{"compound": "ScRuAl", "space_group": "P-6m2", "method": "derived from r2SCAN, and from the RPA on the lowest face (on RPBE's orbitals, with r2SCAN's relaxation)", "shear modulus times atomic spacing, normalized by the random-phase approximation (RPA) surface energy": 4.96}
{"compound": "orthorhombic CdCu2SiSe4", "space_group": "Pmn21, no. 31", "method": "HSE", "V/N [Å^3/atom]": 22.8}